{"formula": "C10H15LiO2S", "sg": "#2", "xc": "r²SCAN+rVV10", "formation enthalpy [eV atom⁻¹]": -0.20}
{"formula": "Cu2FeZn", "sg": "#99", "xc": "r²SCAN", "formation enthalpy [eV atom⁻¹]": 0.01}
{"formula": "LaZr3", "sg": "#123", "xc": "r²SCAN", "formation enthalpy [eV atom⁻¹]": 0.13}
{"formula": "CuPdSb4", "sg": "#14", "xc": "r²SCAN", "formation enthalpy [eV atom⁻¹]": -0.11}
{"formula": "InPd4Si3Sr2", "sg": "#115", "xc": "r²SCAN", "formation enthalpy [eV atom⁻¹]": -0.71}
{"formula": "Ga4Ni2Zn", "sg": "#166", "xc": "r²SCAN", "formation enthalpy [eV atom⁻¹]": -0.23}
{"formula": "NaP2S6Sb", "sg": "#4", "xc": "r²SCAN", "formation enthalpy [eV atom⁻¹]": -0.52}
{"formula": "GeRbS2SeTl", "sg": "#12", "xc": "r²SCAN+rVV10", "formation enthalpy [eV atom⁻¹]": -0.80}
{"formula": "F8NpRb2", "sg": "#139", "xc": "r²SCAN+U", "formation enthalpy [eV atom⁻¹]": -3.13}
{"formula": "Ir3Sc2Ti", "sg": "#123", "xc": "r²SCAN", "formation enthalpy [eV atom⁻¹]": -1.05}
{"formula": "AsCa2NNi", "sg": "#123", "xc": "r²SCAN", "formation enthalpy [eV atom⁻¹]": -0.90}
{"formula": "Cl2CsHg", "sg": "#139", "xc": "r²SCAN+rVV10", "formation enthalpy [eV atom⁻¹]": -1.49}